Calculated properties

Within ωB97M-V//ωB97X-D3(BJ), the ZrF3(PH3) + F⁺ + 2e⁻ channel in the electron ionization of gas-phase ZrF4(PH3) (remark: not checked against measurements) is found to have a thermochemical threshold energy at 0 K of 24.15 eV.
Within r2SCAN, Al-for-Ta substitution in amorphous Ni50Ta50 (averaged over sites) (remark: a learned potential made the glass) is found to have a Bader charge of Al of 1.32 e, a Bader volume of Al of 8.4 Å³, a magnetic moment of Al of 0.0 μB and a distance from Al to its nearest atom of 2.38 Å.
The reaction Si-CH3 + H2O → Si-OH + CH4 of one molecule with one Si-CH3 bond in low-k organosilicate glass (SiCOH) with a 1:1 CH3:Si ratio (Si22C22O33H66 supercell) (in the product state for a single 1.84 Å bond selected for its low transition-state energy, attacked Si coordinated by 3 O and 1 C, leaving C by 3 H and 1 Si at 111°, 111° and 112° to that bond) was studied in r2SCAN+rVV10 (remark: the glass is a bond-switching model), where its distance from the attacked Si to the molecule's O equals 1.62 Å.
Within optB88-vdW//r2SCAN+rVV10, the reaction MoCl5 → MoCl5* (between the inhibitors) at a full inhibitor layer of acetic acid (bound by AcOH + OH* → C2H3O2* + H2O; 5.7 per nm²), less one molecule per cell, on Co native oxide surface model: wurtzite CoO(0001), 5.7 OH/nm², all bridging (cell footprint 1.40 nm²) (remark: not checked against measurements; its electronic state is in doubt; the top may be a constrained point on the way into the layer; this method nearly closes the oxide's gap) is found to have a transition-state energy (relative to the separated reactants) of -1.08 eV and an activation barrier (from the adsorbed state) of 0.43 eV.
Within ωB97X-D3(BJ), gaseous Si(allyl)H3 (name: (allyl)silane) is found to have a zero-point energy of 2.609 eV.
Within r2SCAN on HSE06 geometries, Sn on Si's site next to interstitial F in alpha-quartz SiO2 (space group P3221) (charge 0, spin 1/2, about C1 symmetry, nucleus: Sn with 4 O at 1.90 to 2.07 Å and 1 F at 2.02 Å, part of the defect, 2.07 Å from the atom with the most spin) (remark: HSE06, which gave the structure, may spread the hole too far; the isotropic part lacks core polarization) is found to have an isotropic ¹¹⁹Sn hyperfine coupling a of 170 MHz and an axial ¹¹⁹Sn hyperfine coupling b (A∥ = a + 2b) of 8.89 MHz.
The reaction C4H9S* → C4H8 + S* + H* at a full inhibitor layer of butanethiol (bound by BuSH + OH* → C4H9S* + H2O; 2.7 per nm²) on amorphous TiO2 with 4.1 OH per 100 Å² of surface (cell footprint 1.46 nm²) was studied in r2SCAN+rVV10 (remark: one patch of a glass that a learned potential made), where its H-O distance at the transition state (a bond that the reaction forms) equals 1.29 Å, its S-C distance at the transition state (a bond that the reaction breaks) equals 2.53 Å, its C-H distance at the transition state (a bond that the reaction breaks) equals 1.31 Å and its lower bound on the transition state's imaginary frequency equals 1004 cm-1.
The band of the antisymmetric deformation of CH3 bonded to C (6 modes per cell) at the reacting site after the step AsH2C(CH3)3(g) → AsHC(CH3)3* + H* (at two bonded surface atoms (bare Al and bare As)) on clean AlAs(110) (cell covering 1.4 square nanometres) was studied in PBEsol (remark: not checked against measurements; the product may have lower forms), where its infrared intensity (per cell, field normal to the surface) equals 5.5 km/mol.